{"compound": "tetragonal TiTaZrAl5", "space_group": "P4/mmm, #123", "method": "HSE06 hybrid DFT", "bulk elastic modulus [GPa]": 123}
{"compound": "rhombohedral Al8Sb5As3", "space_group": "R3, #146", "method": "PET-OMAD-S+D3(BJ) (machine-learned potential)", "bulk elastic modulus [GPa]": 58}
{"compound": "orthorhombic Fe2InPb", "space_group": "Imm2, #44", "method": "HSE06 hybrid DFT", "calculated electronic band gap [eV]": 0.00}
{"compound": "trigonal HfMo2O8 (hafnium molybdate)", "space_group": "P-3m1, #164", "method": "vdW-DF", "remark": "doubtful: it relaxed to a cell whose proportions differ from the given one's by over 8%; without LO-TO splitting", "ω_max(Γ) [cm⁻¹]": 967}
{"compound": "Zr2VAl3", "space_group": "R-3m", "method": "TM", "remark": "doubtful: it includes the strain energy of another functional's geometry", "E_f [eV per atom]": -0.44}
{"compound": "orthorhombic PtAu", "space_group": "Pmma, #51", "method": "PET-OMAD-S (machine-learned potential)", "lowest zone-center optical phonon frequency (negative if imaginary) [cm⁻¹]": 40.41}
{"compound": "orthorhombic In4NAs3", "space_group": "Amm2, #38", "system": "using the In4NP3 cell parameters", "method": "r2SCAN meta-GGA", "average nearest-neighbor distance [angstrom]": 2.359, "avg. NN distance at the As site (4 neighbors) [angstrom]": 2.553}
{"compound": "chalcopyrite CuAlS2", "space_group": "I-42d", "system": "+2% uniaxial strain along [001]", "method": "r2SCAN meta-GGA", "cell length a [angstrom]": 5.254, "cell length c [angstrom]": 10.69, "ρ [g/cm3]": 3.482, "average nearest-neighbor distance [angstrom]": 2.278, "shortest Cu–neighbor distance in the first coordination shell [angstrom]": 2.308, "maximum first-shell bond length around copper [angstrom]": 2.308, "experimental value": "unstrained CuAlS2 (chalcopyrite, I-42d): a = 5.323, c = 10.44 Å (298 K), density = 3.47 g/cm³"}
{"compound": "triclinic SnPbGe2Si2", "space_group": "P-1, #2", "method": "WC", "remark": "doubtful: it includes the strain energy of another functional's geometry", "mixing energy relative to SnGeSi and PbGeSi in the C2/m structure [meV atom⁻¹]": 5.675}
{"compound": "hexagonal Nb4B2SnTe", "space_group": "P-6m2, #187", "system": "-1.2% uniaxial deformation along [11-20]", "method": "DFT (PBEsol)", "density of states within about 0.2 eV of the Fermi energy [states/eV per atom]": 0.426, "E_strain [meV atom⁻¹]": 1.167, "stress along the uniaxial loading direction (positive for tension) [GPa]": -2.152}
{"compound": "L21 TaNi2Al", "system": "using the TaNi2Ga cell parameters", "method": "DFT-LDA", "density of states within about 0.2 eV of the Fermi energy [states/eV per atom]": 0.554, "average Fermi velocity [10⁵ m/s]": 3.623, "largest single-site spin moment (m_max) [μ_B]": 0.000}
{"compound": "La4N3", "space_group": "Pm-3m", "method": "HSE06 hybrid DFT", "mean atomic volume [Å³/atom]": 20.8}